When Br(S) (next to 3 Ta) in Sn3Ta2S2Se8 (P3m1, trigonal) (1 out of 6) is calculated with r²SCAN+D3(BJ), the density of states within about 0.4 eV of the Fermi energy is 0.287 states/eV per atom.
When Ga(Si) (next to 1 Ge and 3 Si) in SnSiGe2 (P3m1, trigonal) (1 out of 8) is calculated with DFT (PBEsol) (remark: doubtful), the density of states within about 0.4 eV of the Fermi energy is 0.148 states/eV per atom.
We ran hybrid DFT (HSE06) on Y2PTe (R-3m, rhombohedral) and found that its density of states within about 0.4 eV of the Fermi energy is 0.305 states/eV per atom, its G_Hill is 50.11 GPa, its Hill Young's modulus EH is 123.5 GPa, its elastic constant C11 is 141.6 GPa, its elastic constant C12 is 37.59 GPa and its elastic constant C13 is 51.51 GPa.
When Cr(Hf) in Hf2Ge (I4/mcm, tetragonal) (1 out of 16) is calculated with DFT (r2SCAN), the density of states within about 0.4 eV of the Fermi energy is 0.437 states/eV per atom and the spin polarization ratio near the Fermi energy is 13.26 %.
We ran DFT (PBEsol) on Zr substituting for Al (site 2 of 2) in D022 VAl3 (I4/mmm) (6.67% Zr) and found that its density of states within about 0.4 eV of the Fermi energy is 0.476 states/eV per atom.
When GaAg2PdY4 (R-3m, rhombohedral) is calculated with hybrid DFT (HSE06), the density of states within about 0.4 eV of the Fermi energy is 0.524 states/eV per atom.
When Al3Rh4Ti (P4/mmm, tetragonal) is calculated with DFT (PBEsol), the density of states within about 0.4 eV of the Fermi energy is 0.558 states/eV per atom.
We ran BEEF-vdW on neutral V(Fe) in CoFeZr4 (I422, tetragonal) (24-atom supercell) and found that its density of states within about 0.4 eV of the Fermi energy is 1.214 states/eV per atom.
We ran r²SCAN+SOC on W(Ti) (14-fold site) in Mn4NbTi3 (Pmmm, orthorhombic) (1 out of 12) and found that its density of states within about 0.4 eV of the Fermi energy is 0.912 states/eV per atom.
When neutral N(i) in CuZrSc4 (P4/mmm, tetragonal) (24-atom supercell) is calculated with mTASK, the density of states within about 0.4 eV of the Fermi energy is 0.868 states/eV per atom.
We ran DFT-LDA on Ga substituting for Si (site 3 of 5) in VCoNi3Si7 (Amm2) (1 in 14) and found that its density of states within about 0.4 eV of the Fermi energy is 0.329 states/eV per atom.
We ran hybrid DFT (HSE06) on neutral Zn(Mg) in ZnCuHfMg (F-43m, cubic) (32-atom supercell) and found that its density of states within about 0.4 eV of the Fermi energy is 0.294 states/eV per atom.
When VPt3S8 (P-3m1) is calculated with r²SCAN+rVV10, the density of states within about 0.4 eV of the Fermi energy is 0.261 states/eV per atom, the spin polarization ratio near the Fermi energy is 68.75 % and the largest local magnetic moment (spin contribution) is 1.369 Bohr magnetons.
When a vanadium-for-tantalum substitution in Al4RuTaTi2 (Pmm2, orthorhombic) (1 out of 4) is calculated with DFT (r2SCAN), the density of states within about 0.4 eV of the Fermi energy is 0.641 states/eV per atom.
When a neutral V-on-Nb antisite (site 2 of 2) in VNbO4 (Cm) (36-atom cell) is calculated with DFT (r2SCAN), the density of states within about 0.4 eV of the Fermi energy is 0.160 states/eV per atom, the spin polarization ratio near the Fermi energy is 86.96 %, the cell spin magnetic moment is 12 Bohr magnetons and the largest local magnetic moment (spin contribution) is 1.541 Bohr magnetons.
As measured, Au2Mn (CaC2 type, I4/mmm) has an ordered moment of 3 μB (for Mn). We ran hybrid DFT (HSE06) on Au2Mn (Pnma, orthorhombic) and found that its density of states within about 0.4 eV of the Fermi energy is 0.300 states/eV per atom and its largest local magnetic moment (spin contribution) is 4.487 Bohr magnetons.